crystal; case; theory; remark; result
an isolated pair of neutral Ca atoms; lowest electronic state found, head-on collision, by centre-of-mass energy; scalar-relativistic MP2; not checked against measurements; turning-point distance for a collision energy of 3000 eV 0.3124 angstrom
single gas-phase pair of neutral Mn and Mo atoms; lowest electronic state found, head-on collision, vs. center-of-mass energy; scalar-relativistic MP2; not checked against measurements; "turning-point distance for a collision energy of 1 eV 2.129 angstrom; turning-point distance for a collision energy of 100 eV 0.985 angstrom; turning-point distance for a collision energy of 300 eV 0.793 angstrom; turning-point distance for a collision energy of 1000 eV 0.593 angstrom; turning-point distance for a collision energy of 3000 eV 0.412 angstrom"
an isolated pair of neutral Ba and La atoms; lowest electronic state found, head-on collision, by centre-of-mass energy; scalar-relativistic PBE0; not checked against measurements; "turning-point distance for a collision energy of 1 eV 2.387 angstrom; turning-point distance for a collision energy of 3 eV 2.227 angstrom; turning-point distance for a collision energy of 10 eV 1.974 angstrom; turning-point distance for a collision energy of 30 eV 1.695 angstrom; turning-point distance for a collision energy of 100 eV 1.356 angstrom; turning-point distance for a collision energy of 300 eV 1.033 angstrom"
single gas-phase pair of neutral O and Ir atoms; lowest electronic state found, head-on collision, vs. center-of-mass energy; scalar-relativistic ωB97M-V; not checked against measurements; "turning-point distance for a collision energy of 300 eV 0.683 angstrom; turning-point distance for a collision energy of 1000 eV 0.486 angstrom; turning-point distance for a collision energy of 3000 eV 0.3297 angstrom"
single gas-phase pair of neutral Ti and Zn atoms; lowest electronic state found, head-on collision, vs. center-of-mass energy; scalar-relativistic MP2; not checked against measurements; "turning-point distance for a collision energy of 1 eV 2.167 angstrom; turning-point distance for a collision energy of 3 eV 1.881 angstrom; turning-point distance for a collision energy of 10 eV 1.542 angstrom; turning-point distance for a collision energy of 30 eV 1.247 angstrom; turning-point distance for a collision energy of 100 eV 0.965 angstrom; turning-point distance for a collision energy of 300 eV 0.728 angstrom"
an isolated pair of neutral Si and Se atoms; lowest electronic state found, head-on collision, by centre-of-mass energy; scalar-relativistic ωB97M-V; not checked against measurements; "turning-point distance for a collision energy of 1000 eV 0.4944 angstrom; turning-point distance for a collision energy of 3000 eV 0.3249 angstrom"
single gas-phase pair of neutral Tc and Ir atoms; lowest electronic state found, head-on collision, vs. center-of-mass energy; scalar-relativistic LDA; "not checked against measurements; lacks spin-orbit coupling, which matters here"; "turning-point distance for a collision energy of 1 eV 1.639 angstrom; turning-point distance for a collision energy of 3 eV 1.601 angstrom; turning-point distance for a collision energy of 10 eV 1.509 angstrom; turning-point distance for a collision energy of 30 eV 1.368 angstrom; turning-point distance for a collision energy of 100 eV 1.161 angstrom"
single gas-phase pair of neutral Ti and Pb atoms; lowest electronic state found, head-on collision, vs. center-of-mass energy; scalar-relativistic LDA; "not checked against measurements; lacks spin-orbit coupling, which matters here"; "turning-point distance for a collision energy of 1 eV 1.962 angstrom; turning-point distance for a collision energy of 3 eV 1.868 angstrom; turning-point distance for a collision energy of 10 eV 1.677 angstrom; turning-point distance for a collision energy of 30 eV 1.444 angstrom; turning-point distance for a collision energy of 100 eV 1.152 angstrom"
single gas-phase pair of neutral P and Ga atoms; lowest electronic state found, head-on collision, vs. center-of-mass energy; scalar-relativistic r2SCAN; not checked against measurements; "turning-point distance for a collision energy of 1000 eV 0.4842 angstrom; turning-point distance for a collision energy of 3000 eV 0.322 angstrom"
single gas-phase pair of neutral Ti and Kr atoms; lowest electronic state found, head-on collision, vs. center-of-mass energy; scalar-relativistic Hartree-Fock; not checked against measurements; "turning-point distance for a collision energy of 1 eV 2.639 angstrom; turning-point distance for a collision energy of 3 eV 2.155 angstrom; turning-point distance for a collision energy of 10 eV 1.759 angstrom; turning-point distance for a collision energy of 30 eV 1.425 angstrom; turning-point distance for a collision energy of 100 eV 1.077 angstrom; turning-point distance for a collision energy of 300 eV 0.813 angstrom"
an isolated pair of neutral Ge and Sb atoms; lowest electronic state found, head-on collision, by centre-of-mass energy; scalar-relativistic PBE0; not checked against measurements; "turning-point distance for a collision energy of 1000 eV 0.652 angstrom; turning-point distance for a collision energy of 3000 eV 0.4643 angstrom"
single gas-phase pair of neutral In and Ba atoms; lowest electronic state found, head-on collision, vs. center-of-mass energy; scalar-relativistic Hartree-Fock; not checked against measurements; "turning-point distance for a collision energy of 1 eV 2.626 angstrom; turning-point distance for a collision energy of 3 eV 2.365 angstrom; turning-point distance for a collision energy of 10 eV 1.999 angstrom; turning-point distance for a collision energy of 30 eV 1.647 angstrom; turning-point distance for a collision energy of 100 eV 1.287 angstrom; turning-point distance for a collision energy of 300 eV 1.011 angstrom"
single gas-phase pair of neutral B and S atoms; lowest electronic state found, head-on collision, vs. center-of-mass energy; scalar-relativistic PBE0; not checked against measurements; "turning-point distance for a collision energy of 1 eV 1.211 angstrom; turning-point distance for a collision energy of 3 eV 1.174 angstrom; turning-point distance for a collision energy of 10 eV 1.081 angstrom; turning-point distance for a collision energy of 30 eV 0.929 angstrom; turning-point distance for a collision energy of 100 eV 0.679 angstrom; turning-point distance for a collision energy of 300 eV 0.4602 angstrom"
an isolated pair of neutral Se and Sr atoms; lowest electronic state found, head-on collision, by centre-of-mass energy; scalar-relativistic CCSD(T); not checked against measurements; "turning-point distance for a collision energy of 1 eV 2.015 angstrom; turning-point distance for a collision energy of 3 eV 1.921 angstrom; turning-point distance for a collision energy of 10 eV 1.723 angstrom; turning-point distance for a collision energy of 100 eV 1.136 angstrom; turning-point distance for a collision energy of 300 eV 0.862 angstrom; turning-point distance for a collision energy of 1000 eV 0.621 angstrom"
single gas-phase pair of neutral Be and Cr atoms; lowest electronic state found, head-on collision, vs. center-of-mass energy; scalar-relativistic MP2; not checked against measurements; "turning-point distance for a collision energy of 1000 eV 0.2865 angstrom; turning-point distance for a collision energy of 3000 eV 0.1685 angstrom"
single gas-phase pair of neutral He and In atoms; lowest electronic state found, head-on collision, vs. center-of-mass energy; scalar-relativistic PBE0; not checked against measurements; "turning-point distance for a collision energy of 1000 eV 0.2808 angstrom; turning-point distance for a collision energy of 3000 eV 0.1587 angstrom"
single gas-phase pair of neutral Br and Ru atoms; lowest electronic state found, head-on collision, vs. center-of-mass energy; scalar-relativistic ωB97M-V; not checked against measurements; "turning-point distance for a collision energy of 1000 eV 0.639 angstrom; turning-point distance for a collision energy of 3000 eV 0.4607 angstrom"
an isolated pair of neutral H and Sr atoms; lowest electronic state found, head-on collision, by centre-of-mass energy; scalar-relativistic MP2; not checked against measurements; "turning-point distance for a collision energy of 1 eV 1.475 angstrom; turning-point distance for a collision energy of 3 eV 1.323 angstrom; turning-point distance for a collision energy of 10 eV 1.053 angstrom; turning-point distance for a collision energy of 100 eV 0.517 angstrom; turning-point distance for a collision energy of 300 eV 0.3205 angstrom; turning-point distance for a collision energy of 1000 eV 0.1773 angstrom"
single gas-phase pair of neutral F and V atoms; lowest electronic state found, head-on collision, vs. center-of-mass energy; scalar-relativistic CCSD(T); not checked against measurements; "turning-point distance for a collision energy of 1 eV 1.299 angstrom; turning-point distance for a collision energy of 3 eV 1.254 angstrom; turning-point distance for a collision energy of 10 eV 1.147 angstrom; turning-point distance for a collision energy of 30 eV 0.981 angstrom; turning-point distance for a collision energy of 100 eV 0.754 angstrom; turning-point distance for a collision energy of 300 eV 0.568 angstrom"
single gas-phase pair of neutral Pb and Bi atoms; lowest electronic state found, head-on collision, vs. center-of-mass energy; scalar-relativistic ωB97M-V; "not checked against measurements; lacks spin-orbit coupling, which matters here"; "turning-point distance for a collision energy of 1 eV 2.171 angstrom; turning-point distance for a collision energy of 3 eV 2.065 angstrom; turning-point distance for a collision energy of 10 eV 1.867 angstrom; turning-point distance for a collision energy of 30 eV 1.630 angstrom; turning-point distance for a collision energy of 100 eV 1.347 angstrom"
an isolated pair of neutral N and Lu atoms; lowest electronic state found, head-on collision, by centre-of-mass energy; scalar-relativistic CCSD(T); not checked against measurements; "turning-point distance for a collision energy of 100 eV 0.844 angstrom; turning-point distance for a collision energy of 300 eV 0.653 angstrom; turning-point distance for a collision energy of 1000 eV 0.4533 angstrom; turning-point distance for a collision energy of 3000 eV 0.3047 angstrom"
single gas-phase pair of neutral Zr and Pt atoms; lowest electronic state found, head-on collision, vs. center-of-mass energy; scalar-relativistic PBE0; not checked against measurements; "turning-point distance for a collision energy of 300 eV 0.953 angstrom; turning-point distance for a collision energy of 1000 eV 0.720 angstrom; turning-point distance for a collision energy of 3000 eV 0.527 angstrom"
single gas-phase pair of neutral Li and Si atoms; lowest electronic state found, head-on collision, vs. center-of-mass energy; scalar-relativistic LDA; not checked against measurements; "turning-point distance for a collision energy of 1000 eV 0.2047 angstrom; turning-point distance for a collision energy of 3000 eV 0.1072 angstrom"
single gas-phase pair of neutral Mg and P atoms; lowest electronic state found, head-on collision, vs. center-of-mass energy; scalar-relativistic MP2; "not checked against measurements; less sure, as one determinant describes the pair poorly"; turning-point distance for a collision energy of 1 eV 1.976 angstrom